[r2SCAN+rVV10] rock salt Al0.75Sc0.25N with Y on 8.33% of the cation sites, stress-free, one quasi-random Al32Sc12Y4N48 cell: ECN of N = 5.6, d_mean(N), bond length = 2.108 Å
[r2SCAN+rVV10] wurtzite AlN co-doped with Mg (8.33% of cation sites) and Sn (8.33% of cation sites), no applied stress, one SQS realization with cell contents Al40Mg4Sn4N48: ECN of N = 3.9, d_mean(N), bond length = 1.913 Å